Calculated properties

crystal  system  method  remark  lg(k_des/s⁻¹) at T = 200 °C  lg(k_des/s⁻¹) at T = 300 °C  lg(k_des/s⁻¹) at T = 400 °C
HMe-amd adsorbed on Al-terminated NiAl(100)  HMe-amd: N,N'-dimethylacetamidine  detailed balance with unit sticking on RPBE//rev-vdW-DF2  the same calculation in rev-vdW-DF2 missed its lab check on binding energies  2.5  5.6  7.7
SiH3OCH(CH3)2* on Si/Ti-terminated Ti5Si3(0001)  -  detailed balance with unit sticking on rev-vdW-DF2  this method missed its lab check on binding energies; the program warned about an electronic state  -12.4  -6.9  -3.1